First-principles data

Crystal  Space group  Functional  Result
Be3TaN3  P-6m2  r2SCAN  modulus of rigidity (G) 195 GPa; Young's modulus E 466 GPa
PbBi2(TeO6)(SeO4)2  P-31c  r2SCAN+rVV10  magnetization M 0.0 μB per atom
CsBa3Ge4(0 0 1) surface  Pmmn  r2SCAN  specific surface energy 0.1 J m-2
NaCa4Hg2TlC16  P-3m1  r2SCAN+rVV10  weighted surface energy γ̄ (Wulff shape) 0.74 J m-2; fractional area of the dominant set of symmetry-equivalent faces on the Wulff polyhedron 68 %; flatness of the crystal's equilibrium form 4.52; equilibrium crystal shape (ECS) elongation 1